r2SCAN gives an O vacancy with added H near the interface of Al2O3 on GaN(0001) (1.1 Å into the amorphous Al2O3 from interface 1, the Ga face, (0001), of GaN against Al2O3) (remark: one site in one model; includes a wider rearrangement of the stack; a lower structure may be missing; not checked against measurements) a binding energy (positive if bound) relative to interstitial H 5.1 Å into the amorphous Al2O3 (Fermi level at mid-gap of GaN) of -0.33 eV.